First-principles data

DFT (PBEsol) predicts that La2Ga2In2O [I4/mmm] has an enthalpy of formation of -0.85 eV atom⁻¹.
optB88-vdW predicts that CuInSn [P4mm] has an enthalpy of formation of 0.12 eV atom⁻¹.
DFT (PBEsol) gives RbGdSeS [P2/m] an enthalpy of formation of -1.82 eV atom⁻¹.
DFT (r2SCAN) predicts that ZrPd5In [P4/mmm] has an enthalpy of formation of -0.68 eV atom⁻¹.
optB88-vdW predicts that Na2HgSnSSe3 [Cm] has an enthalpy of formation of -0.74 eV atom⁻¹.
hybrid DFT (HSE06) gives Hf4N5 [C2/m] an enthalpy of formation of -1.76 eV atom⁻¹.
DFT (PBEsol) gives Fe5Pt6Pd [Cmmm] an enthalpy of formation of -0.20 eV atom⁻¹.
hybrid DFT (HSE06) gives CaAuO2 [Cmmm] (remark: doubtful: it includes the strain energy of another functional's geometry) an enthalpy of formation of -1.47 eV atom⁻¹.
RPA@r²SCAN gives CaWO3 [Imma] (remark: doubtful: it includes the strain energy of another functional's geometry) an enthalpy of formation of -2.43 eV atom⁻¹.
DFT (r2SCAN) predicts that MgCd2HgS4 [P3m1] has an enthalpy of formation of -0.85 eV atom⁻¹.
r²SCAN+D3(BJ)+SOC gives Mg4Pd3Cu [Cmmm] (remark: doubtful: it includes the strain energy of another functional's geometry) an enthalpy of formation of -0.56 eV atom⁻¹.
DFT (PBEsol) gives CsAgO2 [Cmcm] an enthalpy of formation of -0.77 eV atom⁻¹.